Simulation summary

Ga dangling bond (backed by three N) with added Cl near the interface of SiO2 on the polar faces of GaN, interface 1 (SiO2 on Ga-polar GaN(0001)), 0.7 Å into the GaN
functional: TASK
remark: one site in one model; shallow levels aren't counted; a lower structure may be missing; the passivant also bonds to other atoms
stable charge from the valence band maximum to the conduction band minimum of GaN: 0.00 e